Simulation summary

DFT-PBEsol run on CdLaLuSiO6 (R3), on the lattice of MgLaLuSiO6 finished: static permittivity = 17.3
DFT-PBEsol run on RbTlSe (R3m) finished: static permittivity = 9.8
DFT-r2SCAN run on YGaF6 (Fm-3m), +1% biaxial strain in the (001) plane finished: static permittivity = 5.8
r²SCAN+D3(BJ) run on Na2CaCl4 (C2/m) finished: static permittivity = 5.4
DFT-PBEsol run on orthorhombic SrO2 (strontium dioxide) (Immm, No. 71) finished: static permittivity = 9.5
DFT-PBEsol run on monoclinic Zn2Ge2P3Sb (C2, No. 5) (remark: doubtful) finished: static permittivity = 16.6
DFT-r2SCAN run on trigonal Mg4SnGeO8 (P3m1, No. 156) finished: static permittivity = 10.4
DFT-PBEsol run on trigonal CsCu3Se2 (P-3m1, No. 164) finished: static permittivity = 7.5
DFT-PBEsol run on cubic Sr2ScSbO6 (Fm-3m, No. 225) finished: static permittivity = 44.9 [experiment: Sr2ScSbO6 (tetragonal): static permittivity 12.5 (at 1 MHz)]
r²SCAN+D3(BJ)-ATM run on monoclinic LaGaOSeS (P2_1/m, No. 11) finished: static permittivity = 21.2
DFT-PBEsol run on trigonal Al3As2Sb (P31m, No. 157) (remark: doubtful) finished: static permittivity = 12.4
DFT-PBEsol run on orthorhombic GaB2P3 (Imm2, No. 44) (remark: doubtful) finished: static permittivity = 11.2